First-principles data

delafossite YCuO$_{2}$ [#166]
functional: HSE06
calculated minimum direct band gap: 4.02 eV
calculated E$_{g}$^SOC: 3.92 eV
calculated density: 5.00 g/cc
ΔE vs. competing phases: -16 meV atom⁻¹
expt.: YCuO2 (phase not stated): optical gap 3.5 eV